rev-vdW-DF2 run on loss of one I atom from adsorbed SiI2N(CH3)2 to the surface, forming SiIN(CH3)2* and I*, on Si-terminated MoSi2(112) in the tetragonal phase (remark: the saddle has no imaginary mode on a rigid slab) finished: Si-I distance in the transition state (breaking bond) = 2.69 Å, net Bader charge on the adsorbate in the transition state = -0.47 e, zero-point correction to the forward barrier = -0.01 eV